MACE-MPA-0+D3(BJ) (machine-learned potential) run on TaOCl2Br [C2/m], neutral Br-site vacancy, 30-atom cell, μi = μi(pure element) finished: defect formation energy = 2.17 eV